Computed values

When SiF2* → SiF* + F* on the Si-terminated Mo3Si(110) surface is calculated with harmonic transition-state theory on r2SCAN+rVV10//rev-vdW-DF2 (remark: the same calculation in rev-vdW-DF2 missed its lab check on barriers), the log10 of the forward rate coefficient in s⁻¹ at 200 °C is 5.4, the log10 of the forward rate coefficient in s⁻¹ at 300 °C is 6.6, the log10 of the forward rate coefficient in s⁻¹ at 400 °C is 7.4, the log10 of the site-normalized backward rate constant in s⁻¹ at unit coverages, 300 °C is 8.2 and the log10 of the reaction probability per incident gas molecule at 300 °C is 0.0. We ran harmonic transition-state theory on optB88-vdW//rev-vdW-DF2 on MoO2Br2* → MoOBr2* + O* on Mo(111) (remark: the same calculation in rev-vdW-DF2 missed its lab check on barriers; it probably has a faster way to split) and found that its log10 of the forward rate coefficient in s⁻¹ at 200 °C is 5.7, its log10 of the forward rate coefficient in s⁻¹ at 300 °C is 7.0, its log10 of the forward rate coefficient in s⁻¹ at 400 °C is 7.9, its log10 of the site-normalized backward rate constant in s⁻¹ at unit coverages, 300 °C is 6.6 and its log10 of the reaction probability per incident gas molecule at 300 °C is 0.0. We ran harmonic transition-state theory on RPBE//rev-vdW-DF2 on CH3CHC(O)CHCHCHC* → CH2CHC(O)CHCHCHC* + H* on Rh(111) and found that its log10 of the forward rate coefficient in s⁻¹ at 200 °C is 5.1, its log10 of the forward rate coefficient in s⁻¹ at 300 °C is 6.3, its log10 of the forward rate coefficient in s⁻¹ at 400 °C is 7.2 and its log10 of the site-normalized backward rate constant in s⁻¹ at unit coverages, 300 °C is 6.9. When H loss from cyclo[CH(SiH2)CHCHCHCH]* to the surface, giving cyclo[CH(SiH)CHCHCHCH]* + H*, on Co/Si-terminated CoSi(100) is calculated with harmonic transition-state theory on rev-vdW-DF2 (remark: this method missed its lab check on barriers), the log10 of the forward rate coefficient in s⁻¹ at 200 °C is 10.2, the log10 of the forward rate coefficient in s⁻¹ at 300 °C is 10.8 and the log10 of the forward rate coefficient in s⁻¹ at 400 °C is 11.2. We ran harmonic transition-state theory on optB88-vdW//rev-vdW-DF2 on CH3N(a) → CH3(a) + N(a) on IrAl(110)-Al/Ir (remark: the same calculation in rev-vdW-DF2 missed its lab check on barriers) and found that its log10 of the forward rate coefficient in s⁻¹ at 200 °C is -6.3, its log10 of the forward rate coefficient in s⁻¹ at 300 °C is -2.9, its log10 of the forward rate coefficient in s⁻¹ at 400 °C is -0.4 and its log10 of the site-normalized backward rate constant in s⁻¹ at unit coverages, 300 °C is 0.1. When cleavage of hydrogen from surface-bound CNH2, with CNH and H both staying adsorbed, on θ-CuAl2(001) terminated by aluminum is calculated with harmonic transition-state theory on r2SCAN+rVV10//rev-vdW-DF2 (remark: the same calculation in rev-vdW-DF2 missed its lab check on barriers), the log10 of the forward rate coefficient in s⁻¹ at 200 °C is 0.6, the log10 of the forward rate coefficient in s⁻¹ at 300 °C is 2.8, the log10 of the forward rate coefficient in s⁻¹ at 400 °C is 4.4 and the log10 of the site-normalized backward rate constant in s⁻¹ at unit coverages, 300 °C is 3.7. When the reaction CH3CHC* → CH2CHC* + H* on Ru(10-15) is calculated with harmonic transition-state theory on optB88-vdW//rev-vdW-DF2 (remark: the same calculation in rev-vdW-DF2 missed its lab check on barriers), the log10 of the forward rate coefficient in s⁻¹ at 200 °C is 12.4, the log10 of the forward rate coefficient in s⁻¹ at 300 °C is 12.4, the log10 of the forward rate coefficient in s⁻¹ at 400 °C is 12.5 and the log10 of the site-normalized backward rate constant in s⁻¹ at unit coverages, 300 °C is 7.2. We ran harmonic transition-state theory on rev-vdW-DF2 on Ni(CH3C(O)CHC(CH2)O)* → Ni* + CH3C(O)CHC(CH2)O* on Ni(111) (remark: this method missed its lab check on barriers) and found that its log10 of the forward rate coefficient in s⁻¹ at 200 °C is 4.1, its log10 of the forward rate coefficient in s⁻¹ at 300 °C is 5.7, its log10 of the forward rate coefficient in s⁻¹ at 400 °C is 6.8 and its log10 of the site-normalized backward rate constant in s⁻¹ at unit coverages, 300 °C is 10.9. We ran harmonic transition-state theory on RPBE//rev-vdW-DF2 on the reaction Hf(N(CH3)2)(NH2)* → Hf(N(CH3)2)* + NH2* on Hf/N-terminated HfN(100) (remark: the program warned about an electronic state) and found that its log10 of the forward rate coefficient in s⁻¹ at 200 °C is -2.2, its log10 of the forward rate coefficient in s⁻¹ at 300 °C is 0.4, its log10 of the forward rate coefficient in s⁻¹ at 400 °C is 2.2 and its log10 of the site-normalized backward rate constant in s⁻¹ at unit coverages, 300 °C is 12.6. We ran harmonic transition-state theory on optB88-vdW//rev-vdW-DF2 on the reaction Ni(PF3)3* → Ni(PF3)2* + PF3* on Ni/Si-terminated NiSi(111) (remark: the same calculation in rev-vdW-DF2 missed its lab check on barriers; an earlier saddle may be higher) and found that its log10 of the forward rate coefficient in s⁻¹ at 200 °C is 6.5, its log10 of the forward rate coefficient in s⁻¹ at 300 °C is 7.5, its log10 of the forward rate coefficient in s⁻¹ at 400 °C is 8.2 and its log10 of the site-normalized backward rate constant in s⁻¹ at unit coverages, 300 °C is 3.8. We ran harmonic transition-state theory on r2SCAN+rVV10//rev-vdW-DF2 on the reaction Ta(NH)Br2* → Ta(HBr)NBr* on N-terminated ε-TaN(10-11) (remark: the same calculation in rev-vdW-DF2 missed its lab check on barriers; only an estimate, as no saddle converged) and found that its log10 of the forward rate coefficient in s⁻¹ at 200 °C is -13.8, its log10 of the forward rate coefficient in s⁻¹ at 300 °C is -8.9, its log10 of the forward rate coefficient in s⁻¹ at 400 °C is -5.5 and its log10 k_b(300 °C) in s⁻¹, backward reaction is 10.7. We ran harmonic transition-state theory on r2SCAN+rVV10//rev-vdW-DF2 on the reaction C2* → 2 C* on Mo/N-terminated β-Mo2N(001) (remark: the same calculation in rev-vdW-DF2 missed its lab check on barriers; the saddle has no imaginary mode on a rigid slab; a lower path, on which other bonds change too, may exist) and found that its log10 of the forward rate coefficient in s⁻¹ at 200 °C is -7.6, its log10 of the forward rate coefficient in s⁻¹ at 300 °C is -4.0, its log10 of the forward rate coefficient in s⁻¹ at 400 °C is -1.5 and its log10 of the site-normalized backward rate constant in s⁻¹ at unit coverages, 300 °C is -16.7. We ran harmonic transition-state theory on RPBE//rev-vdW-DF2 on the reaction Ir(chd)* + O* → Ir(cyclo[CH2CHCHCHCHCH])* + OH* on Ir(111) (chd: 1,3-cyclohexadiene) and found that its 200 °C forward rate constant per site at unit coverages, log10(k/s⁻¹) is -0.3, its 300 °C forward rate constant per site at unit coverages, log10(k/s⁻¹) is 2.0, its 400 °C forward rate constant per site at unit coverages, log10(k/s⁻¹) is 3.6 and its log10 of the site-normalized backward rate constant in s⁻¹ at unit coverages, 300 °C is 4.0. When the surface reaction CHNH2(a) → CNH2(a) + H(a) on the Si termination of hexagonal MoSi2(10-11) is calculated with harmonic transition-state theory on optB88-vdW//rev-vdW-DF2 (remark: the same calculation in rev-vdW-DF2 missed its lab check on barriers), the log10 of the forward rate coefficient in s⁻¹ at 200 °C is 7.5, the log10 of the forward rate coefficient in s⁻¹ at 300 °C is 8.6, the log10 of the forward rate coefficient in s⁻¹ at 400 °C is 9.5 and the log10 of the site-normalized backward rate constant in s⁻¹ at unit coverages, 300 °C is 7.1. We ran harmonic transition-state theory on rev-vdW-DF2 on the reaction Al(EtCp)Cl2* → Al(EtCp)Cl* + Cl* on Al/Ni-terminated NiAl(110) (remark: this method missed its lab check on barriers) and found that its log10 of the forward rate coefficient in s⁻¹ at 200 °C is 10.4, its log10 of the forward rate coefficient in s⁻¹ at 300 °C is 10.8, its log10 of the forward rate coefficient in s⁻¹ at 400 °C is 11.1, its log10 of the site-normalized backward rate constant in s⁻¹ at unit coverages, 300 °C is 11.9 and its log10 of the reaction probability per incident gas molecule at 300 °C is 0.0. We ran harmonic transition-state theory on optB88-vdW//rev-vdW-DF2 on Al(CH3)3F(a) → Al(CH3)3(a) + F(a) on RhAl(110)-Al/Rh (remark: the same calculation in rev-vdW-DF2 missed its lab check on barriers; only an estimate, as no saddle converged) and found that its log10 of the forward rate coefficient in s⁻¹ at 200 °C is 8.5, its log10 of the forward rate coefficient in s⁻¹ at 300 °C is 9.0, its log10 of the forward rate coefficient in s⁻¹ at 400 °C is 9.4 and its log10 of the site-normalized backward rate constant in s⁻¹ at unit coverages, 300 °C is 10.4. When TiCl3* → TiCl2* + Cl* on the Si/Ti-terminated C54-TiSi2(131) surface (lattice parameters a < b < c) is calculated with harmonic transition-state theory on r2SCAN+rVV10//rev-vdW-DF2 (remark: the same calculation in rev-vdW-DF2 missed its lab check on barriers), the log10 of the forward rate coefficient in s⁻¹ at 200 °C is 3.7, the log10 of the forward rate coefficient in s⁻¹ at 300 °C is 5.2, the log10 of the forward rate coefficient in s⁻¹ at 400 °C is 6.3 and the log10 of the site-normalized backward rate constant in s⁻¹ at unit coverages, 300 °C is 4.1. We ran harmonic transition-state theory on r2SCAN+rVV10//rev-vdW-DF2 on the reaction Ti(N(CH3)2)2Cl2* + H* → Ti(N(CH3)2)Cl2* + HN(CH3)2* on Al-terminated Al3Ti(110) (remark: the same calculation in rev-vdW-DF2 missed its lab check on barriers) and found that its 200 °C forward rate constant per site at unit coverages, log10(k/s⁻¹) is 0.9, its 300 °C forward rate constant per site at unit coverages, log10(k/s⁻¹) is 3.4, its 400 °C forward rate constant per site at unit coverages, log10(k/s⁻¹) is 5.1 and its log10 of the site-normalized backward rate constant in s⁻¹ at unit coverages, 300 °C is 2.0. When CH2CH(ads) → C2H2(ads) + H(ads) on Ni-terminated δ-Ni2Si(100) (axes b < a < c) is calculated with harmonic transition-state theory on r2SCAN+rVV10//rev-vdW-DF2 (remark: the same calculation in rev-vdW-DF2 missed its lab check on barriers), the log10 of the forward rate coefficient in s⁻¹ at 200 °C is 3.7, the log10 of the forward rate coefficient in s⁻¹ at 300 °C is 5.3, the log10 of the forward rate coefficient in s⁻¹ at 400 °C is 6.5 and the log10 of the site-normalized backward rate constant in s⁻¹ at unit coverages, 300 °C is 7.2. When the reaction Ru(acac)2(CO)* → Ru(acac)2* + CO* on Ru/Si-terminated CsCl-type RuSi(110) (acac: acetylacetonate) is calculated with harmonic transition-state theory on RPBE//rev-vdW-DF2, the log10 of the forward rate coefficient in s⁻¹ at 200 °C is 1.0, the log10 of the forward rate coefficient in s⁻¹ at 300 °C is 3.2, the log10 of the forward rate coefficient in s⁻¹ at 400 °C is 4.8 and the log10 of the site-normalized backward rate constant in s⁻¹ at unit coverages, 300 °C is 3.5. We ran harmonic transition-state theory on rev-vdW-DF2 on the fragmentation of the adsorbed Al(acac)I complex into surface-bound AlI and acac species on CoAl(110) terminated by a layer of aluminum and cobalt atoms (acac: acetylacetonate) (remark: this method missed its lab check on barriers; a pose with a barely broken bond is lower; the saddle has no imaginary mode on a rigid slab; DFT didn't follow the whole path) and found that its log10 of the forward rate coefficient in s⁻¹ at 200 °C is 1.9, its log10 of the forward rate coefficient in s⁻¹ at 300 °C is 3.5 and its log10 of the forward rate coefficient in s⁻¹ at 400 °C is 4.6. We ran harmonic transition-state theory on r2SCAN+rVV10//rev-vdW-DF2 on TiNF3* + H* -> TiNF2* + HF* on N/Ti-terminated TiN (100) (remark: the same calculation in rev-vdW-DF2 missed its lab check on barriers; freeing the products takes more than this barrier; a reactant or product has no intact minimum) and found that its 200 °C forward rate constant per site at unit coverages, log10(k/s⁻¹) is -8.0, its 300 °C forward rate constant per site at unit coverages, log10(k/s⁻¹) is -4.3 and its 400 °C forward rate constant per site at unit coverages, log10(k/s⁻¹) is -1.7. We ran harmonic transition-state theory on r2SCAN+rVV10//rev-vdW-DF2 on the reaction SiCl2F* → SiCl2* + F* on Si-terminated NiSi2(111) (remark: the same calculation in rev-vdW-DF2 missed its lab check on barriers) and found that its log10 of the forward rate coefficient in s⁻¹ at 200 °C is 0.2, its log10 of the forward rate coefficient in s⁻¹ at 300 °C is 2.4, its log10 of the forward rate coefficient in s⁻¹ at 400 °C is 3.9 and its log10 of the site-normalized backward rate constant in s⁻¹ at unit coverages, 300 °C is 4.5. When the fragmentation of adsorbed Al(CH3CH(CH2)CH3)3 into surface-bound Al(CH3CH(CH2)CH3)2 and CH3CH(CH2)CH3 species on the (111) face of Al3Sc terminated by aluminum and scandium is calculated with harmonic transition-state theory on RPBE//rev-vdW-DF2 (remark: the reactant is unbound in this method, so this means little), the log10 of the forward rate coefficient in s⁻¹ at 200 °C is 8.3, the log10 of the forward rate coefficient in s⁻¹ at 300 °C is 8.9 and the log10 of the forward rate coefficient in s⁻¹ at 400 °C is 9.3.